Simulation summary

cubic VC (space group Fm3̄m), bound F–vacancy pair, with the vacancy on the C site,, F coordination: 6 V + 12 C by r2SCAN (remark: run without spin, though r2SCAN would give the crystal moments) -> F LVM energy (lowest of 3 modes, fixed host) 31 meV, second-lowest of the three local vibrational mode energies of F (host atoms fixed) 31 meV, highest vibrational mode energy ħω of F (host atoms fixed) 31 meV
gas-phase conversion of Ni(NH₂)Cl to Ni(NH₂)₂ via protonolysis by NH₃ with release of HCl by ωB97M-V//ωB97X-D3(BJ) (remark: this method missed its lab check on transition metals' reaction enthalpies) -> heat of reaction ΔH at 298 K 103.8 kJ/mol, free enthalpy of reaction Δ_rG at 100 °C and 1 bar 108.2 kJ/mol, free enthalpy of reaction Δ_rG at 200 °C and 1 bar 108.8 kJ/mol, free enthalpy of reaction Δ_rG at 300 °C and 1 bar 109.1 kJ/mol, free enthalpy of reaction Δ_rG at 400 °C and 1 bar 109.1 kJ/mol
zinc-blende Si₀.₅Ge₀.₅ (space group F4̄3m), cadmium replacing silicon (CdSi), an ordered alloy, charge 0, spin 1, about C3v symmetry, nucleus: Si with 4 Ge at 2.38 to 2.41 Å, 2.38 Å from the atom with the most spin, mean of 6 alike by PBEsol on HSE06 geometries (remark: the ground state is unsure; probably depends on the cell's size; the isotropic part lacks core polarization) -> isotropic hyperfine constant a(²⁹Si) -1.17 MHz, b(²⁹Si) (A∥ = a + 2b) -1.60 MHz
Ta(CH₃)₃Cl₂_ad → Ta(CH₃)₂Cl₂_ad + CH₃_ad on Ta-precovered TaSi₂(101̄2) (Si-term., 17.7 Ta_ad/nm²), lateral cell area: 1.53 nm² by r²SCAN+rVV10//rev-vdW-DF2 (remark: the same calculation in rev-vdW-DF2 missed its lab check on clean surfaces' barriers; the surface itself rearranges; it may split as it lands; the layer has a lower arrangement that the search missed; the saddle is mainly another motion than the bond's breaking) -> forward barrier E_a,fwd, referenced to the adsorbed reactant 0.39 eV
initially bare Mo(110), then modified (added H: 10.7 per nm²), recoil ejection of Mo from the surface, kick along the outward normal to the Mo atom, which has 10 Mo-Mo and 3 Mo-H bonds to the surface and lies 1.06 Å below the highest atom, 0.84 nm² cell at 0 K by r²SCAN molecular dynamics (remark: this method missed its lab check on differences between elements' cohesive energies; it probably has to squeeze past another atom; from the kinematics of one elastic head-on hit from behind, so not a sputtering threshold) -> minimum incident He ion energy to reach the recoil threshold 54.8 eV, minimum incident Ne ion energy to reach the recoil threshold 14.7 eV, minimum incident Ar ion energy to reach the recoil threshold 10.1 eV, minimum incident Kr ion energy to reach the recoil threshold 8.46 eV, minimum incident Xe ion energy to reach the recoil threshold 8.63 eV, electron energy at which the maximum energy transfer T_max equals the threshold recoil energy 288 keV
gaseous BMe2(hfac), name: (hexafluoroacetylacetonato)dimethylborane by ωB97X-D3(BJ) -> r(B-C) (center to ligand) 1.594 Å, r(B-O) (center to ligand) 1.586 Å, C-B-C bond angle 120 degrees, bond angle ∠(C–B–O) 108 degrees, O-B-O bond angle 103 degrees
gas-phase conversion of WOCl₄ to WO(PH₂)Cl₃ via protonolysis by PH₃ with release of HCl by PBE0-D3(BJ)//ωB97X-D3(BJ) (remark: the same calculation in ωB97M-V missed its lab check on transition metals' reaction enthalpies) -> heat of reaction ΔH at 298 K 50.9 kJ/mol
amorphous oxide of In and Ga in the atomic ratio 1:5, O atom (bonded to 3 Ga; 3.20 Å from the defect) at interstitial H (charge -1; as H on metal; nearest metals Ga at 1.6 Å, Ga at 2.3 Å, Ga at 2.4 Å, Ga at 2.9 Å and In at 3.2 Å) by r2SCAN (remark: not checked against measurements; a learned potential made the glass; usually not the lowest form at this charge; without the cell's charged background, about 0.2 eV higher per unit of positive charge; with the core hole its sign may differ) -> O 1s BE shift (initial state only) vs. mean O BE of the defect-free film -0.65 eV, O 1s BE shift (initial state only, same atom, defective minus pristine) -0.03 eV
amorphous oxide of Ga and Zn in the atomic ratio 1:1, Zn atom (bonded to 4 O; 3.53 Å from the defect) at interstitial H (charge -1; as a hydroxyl; nearest metals Zn at 2.4 Å, Ga at 2.5 Å, Ga at 2.6 Å, Zn at 2.6 Å and Ga at 2.9 Å) by HSE06 on r²SCAN geometries (remark: such values missed their lab check; a learned potential made the glass; metals trap two of the electrons) -> C_Q (e²qQ/h) of ⁶⁷Zn 24.6 MHz
ordered Hf₀.₅Zr₀.₅O₂ (space group Pc), nitrogen replacing oxygen next to strontium replacing hafnium (NO–SrHf), polar orthorhombic phase, Hf and Zr in alternate (001) planes, charge +2, spin 1/2, on the O site with 2 Hf and 1 Zr at a mean 2.11 Å, about C1 symmetry, nucleus: N with 2 O at 1.32 to 1.35 Å, 1 Zr at 2.23 Å, 1 Sr at 2.53 Å and 1 Hf at 2.65 Å, part of the defect and with the most spin by PBEsol on HSE06 geometries -> isotropic hyperfine parameter A_iso of ¹⁴N 19.8 MHz, ¹⁴N anisotropic hyperfine constant b (A∥ = a + 2b) 30.0 MHz, ¹⁴N NQCC 4.78 MHz, integrated spin magnetization in the atom's Voronoi volume 0.500 electrons
amorphous In-Zn oxide (In:Zn = 1:2), Zn atom (bonded to 4 O; to 5 O without the defect; 1.80 Å from the defect) at an O vacancy (charge 0; the missing O was bonded to 1 In and 3 Zn; nearest metals Zn at 1.5 Å, Zn at 1.7 Å, Zn at 1.8 Å, In at 2.8 Å and In at 2.9 Å) by HSE06 on r²SCAN geometries (remark: such values missed their lab check; a learned potential made the glass) -> C_Q (e²qQ/h) of ⁶⁷Zn -24.8 MHz
monoclinic HfO₂ (space group P2₁/c), arsenic replacing oxygen (AsO), threefold-coordinated O site, charge state +5, As relaxed off-site into an interstitial–vacancy-like configuration by PBEsol -> d(As–O) for the nearest O atom among the neighbours of As and of its original site 1.80 Å, k_stretch(As–O) for the O closest to As among those adjacent to it or to its initial site 15.4 eV/Å², distance r(As–O) to the 2nd nearest of the O atoms adjacent to As or to its site before relaxation 1.88 Å, As–O bond-stretching force constant k (2nd closest O among the neighbours of As and of its original site) 9.3 eV/Å², As–O distance for the 3rd nearest O atom among the neighbors of As and of its initial site 1.90 Å, As–O bond-stretching force constant (3rd closest O atom among the neighbours of As and of its original site) 7.4 eV/Å²
glassy InGaZnO₄, nearest metal to an H on metal at an O vacancy holding one H (charge -1; with two electrons trapped on metals) by r2SCAN (remark: such values missed their lab check; a learned potential made the glass; some sites may ionize in a larger cell; some sites include a lasting rearrangement of the glass; most sites are probably less stable than at charge +1) -> average magnitude of C_Q(⁶⁷Zn) over 24 such Zn sites 19.4 MHz, ⁶⁷Zn C_Q magnitude (min of 24 Zn sites) 7.5 MHz, ⁶⁷Zn C_Q magnitude (max of 24 Zn sites) 35.0 MHz, standard deviation (1σ) of the magnitude of the ⁶⁷Zn quadrupolar coupling constant C_Q over 24 Zn sites 6.4 MHz, average of abs(C_Q) for zinc-67 over the 16 sites where it is bound to 3 O and 1 H 19.7 MHz, average of abs(C_Q) for zinc-67 over the 7 sites where it is bound to 4 O and 1 H 18.0 MHz
the gas-phase dissociative electron attachment e⁻ + HfCl3(hmds) → HfCl2(hmds)⁻ + Cl, hmds: bis(trimethylsilyl)amido by PBE0-D3(BJ)//ωB97X-D3(BJ) (remark: not checked against measurements) -> E_th (thermochemical, 0 K) 4.30 eV
Al(CH3)2Cp adsorbed on Al/Ru-terminated RuAl(110) by detailed balance with unit sticking on r²SCAN+rVV10//rev-vdW-DF2 (remark: the same calculation in rev-vdW-DF2 missed its lab check on binding energies; an adsorbate's ring lies on the surface, and has nearly left its metal; some starts fell apart, so it may be short-lived; the slab's lower magnetic state isn't used) -> log10 of the desorption rate constant in s⁻¹ at 200 °C -16.0, log10 of the desorption rate constant in s⁻¹ at 300 °C -9.6, log10 of the desorption rate constant in s⁻¹ at 400 °C -5.2
clausthalite (PbSe), platinum replacing lead (PtPb) by r²SCAN+rVV10 -> closest platinum–selenium distance, charge state +2 2.56 Å, Pt dopant offset from the lattice site at q = +2 0.05 Å, closest platinum–selenium distance, charge state 0 2.54 Å, Pt dopant offset from the lattice site at q = 0 0.01 Å
bare rutile TiO₂(110), ordered monolayer of the phosphonic acid C10H6F17O3P (R-PO(OH)2 → RPO3H* + H*, R = 1H,1H,2H,2H-perfluorodecyl, H* on a surface anion), areal density 2.09 nm⁻², 2-molecule supercell by r²SCAN+rVV10 on rev-vdW-DF2 geometries (remark: not checked against measurements; sensitive to the slab's thickness) -> energy change per molecule on reaction of the gas with the uncoated surface (negative if energy is released) -3.75 eV
bare α-quartz SiO2(0001), closed by siloxane bridges, reaction AlMe3 → AlMe2* + Me* (dissociative adsorption), 1.44 nm² cell by r²SCAN+rVV10 (remark: this method missed its lab check on barriers; another bond may react more easily; may be largely strain) -> backward energy barrier 0.04 eV
gas-phase dissociative ionization e⁻ + SbH(NEtMe)2 → SbH(NEtMe)⁺ + NEtMe + 2 e⁻ by r²SCAN-D4//ωB97X-D3(BJ) (remark: not checked against measurements) -> E_th (thermochemical, 0 K) 8.50 eV
N on O's site near the interface of SiO2 on Si3N4, 0.3 Å into the amorphous SiO2 from interface 2, at a site bonded to 2 Si by HISS (remark: one site in one model; the same calculation in HSE06 missed its lab check) -> 0/-1 trap level above the valence band edge of amorphous Si₃N₄ 1.01 eV
free-standing α-PbO₂-type (Pbcn) SnO₂(001) slab with 2 cation layers, indices defined for lattice constants 4.7, 5.7, 5.2 Å, nothing adsorbed by r²SCAN+rVV10 (remark: not checked against measurements) -> total energy of the uncleaved crystal relative to that of bulk rutile (space group P42/mnm) 41.3 meV per cation
ZnO(101̄0)-supported Sb_3 (clean surface, wurtzite phase), most stable 3D or vertical isomer by r²SCAN+rVV10 -> minimum Sb–Sb distance within the cluster 2.70 Å, closest contact with a surface O atom 2.04 Å, Σq_Bader over the cluster atoms 0.47 e, m_s of the cluster (Hirshfeld, net) 0.8 Bohr magnetons, binding energy of the cluster to the surface, relative to the free cluster in the same frozen geometry (positive if bound) 3.10 eV
reactant complex of the gas-phase ligand exchange Ti(CH3)CpCl2 + Al(CH3)3 → Ti(CH3)2CpCl + Al(CH3)2Cl, total electron spin 0 by r²SCAN-D4//ωB97X-D3(BJ) (remark: not checked against measurements) -> ΔH_298 with respect to the isolated reactants -39.7 kJ/mol
manganese interstitial in amorphous Al₂O₃, charge state 0, averaged over cells by r2SCAN (remark: a learned potential made the glass) -> Bader charge of manganese (Mn) at the beginning of the diffusion hop 0.51 e, total magnetic moment in the initial state of migration 4.5 Bohr magnetons, closest-atom distance from Mn at the starting site for migration 2.01 Å, E_strain(IS) of the amorphous host, migration 3.00 eV